Simulation summary

gaseous WOF4, name: tetrafluorooxotungsten by ωB97M-V without VV10//ωB97X-D3(BJ) (remark: not checked against measurements) => static isotropic electronic polarizability α_iso 6.35 Å3